Calculated properties

We ran r2SCAN meta-GGA on S3 Se1 Ti2 (space group P-3m1, #164) and found that its ρ is 3.57 g/cm^3, its energy relative to the most stable decomposition products is 4 meV atom⁻¹, its cohesive energy (E_coh) is 4.91 eV atom⁻¹ and its electronic density of states at the Fermi level N(E_F) is 0.04 per eV per atom.